Computed values

We ran r2SCAN+D3(BJ)-ATM on the (010) surface of Ag3AuS2 (space group Ibam) (12.7 Å film) and found that its surface energy γ is 0.42 J/m^2.
When orthorhombic perovskite MgTiO3 (space group Pnma, No. 62) is calculated with PBEsol, the formation energy is -3.01 eV per atom. As measured, MgTiO3 (geikielite, R-3) has a formation enthalpy of -1572.6 kJ/mol (298.15 K).
When the (101) surface of NdCo2As2 (space group I4/mmm) (3.7 Å film) is calculated with PBEsol, the surface energy γ is 1.29 J/m^2.
When the V(Ni)^0 defect (site 1 of 2) in MnNi6Zn (space group P-6m2, No. 187) (24-atom cell, from the pure elements) is calculated with PBEsol, the formation enthalpy is 1.64 eV.
We ran WC on the Zn(In) defect in InNbO4 (space group Pnc2, No. 30) (1 in 4) and found that its cell spin magnetic moment is 0.996 μB and its maximum atom-resolved spin moment is 0.175 μB.
We ran LDA on the (110) face of Mg4Ga2N (space group I41/amd, No. 141) (6.0 Å film) and found that its average DOS within approximately ±0.2 eV of the Fermi level is 0.325 states/eV per atom.
We ran r2SCAN+D3(BJ) on C substituting for N (site 4 of 4) in Mg2SnSiN4 (space group P21) (1 in 16) and found that its substitutional energy is 3.73 eV.
We ran r2SCAN on the (110) face of cubic double perovskite Cs2KInCl6 (15.4 Å film) and found that its E_vac − E_CBM is 2.82 eV.
When the (010) surface of La5IrGa2 (space group Pbam) (12.1 Å film) is calculated with PBEsol, the surface energy γ is 0.89 J/m^2.
When PbRuO3 (space group P21/m, No. 11) is calculated with rVV10 (remark: doubtful), the electron effective mass is 3.20 mₑ.
When the (010) face of CuZn3Ga (space group Cmcm, No. 63) (17.2 Å film) is calculated with r2SCAN, the work function Φ is 4.14 eV.
We ran PBEsol on Cs2Ti2Te3Se (space group P1, No. 1) (remark: doubtful: the gap is so narrow that the bands may be inverted) and found that its electron effective mass is 1.62 mₑ.
When the (100) face of Na3BrI2 (space group Immm, No. 71) (11.0 Å film) is calculated with PBEsol, the E_vac − E_CBM is 2.38 eV.
We ran r2SCAN on the (100) surface of Rb2CaBr4 (space group C2/m) (12.2 Å film) and found that its E_vac − E_CBM is 1.25 eV.
We ran r2SCAN+rVV10 on a neutral Al-on-Ni antisite (site 2 of 4) in Ni7Al3 (space group C2/m) (30-atom cell, Ni-rich) and found that its formation enthalpy is 1.45 eV.
When the (101) face of Ruddlesden-Popper Sr3Fe2O6 (3.7 Å film) is calculated with HSE06 (remark: not the ground state), the theoretical bandgap energy is 3.49 eV.
We ran r2SCAN+rVV10 on the (10-10) face of Ba2YS3 (space group P-3m1, No. 164) (14.4 Å film) and found that its theoretical bandgap energy is 0.00 eV.
We ran r2SCAN+D4+SOC on the (010) surface of InGa2P2Sb (space group Cm) (8.2 Å film) (remark: doubtful: it includes the strain energy of another functional's geometry) and found that its surface energy γ is 0.75 J/m^2.
When the (11-20) surface of Ta2NbWC2 (space group P3m1) (6.2 Å film) is calculated with LDA, the theoretical bandgap energy is 0.00 eV.
We ran rVV10 on a sheet of TaSn2S4Se2 (space group C2/m) (1 layer) and found that its work function Φ is 5.56 eV.
We ran r2SCAN on In3AlGa3P2As5 (space group Cm, No. 8) and found that its electron effective mass is 0.06 mₑ.
We ran AM05 on CdGaBiTe (space group Cm) and found that its average DOS within approximately ±0.4 eV of the Fermi level is 0.074 states/eV per atom.
When a neutral O vacancy (site 1 of 2) in Tl2Cr2PbO8 (space group R-3m) (26-atom cell) is calculated with r2SCAN, the mean radial displacement of the defect's first coordination shell (positive outward) is 0.366 Å and the max. displacement of host atoms is 0.366 Å.
When V4AgS8 (space group I-4m2, No. 119) is calculated with PBEsol+DMFT, the long-time d-shell moment in the paramagnet (maximum over sites) is 0.693 μB, the largest instantaneous d-shell moment m_inst is 1.927 μB and the ratio of the quasiparticle effective mass to the band mass is 1.667.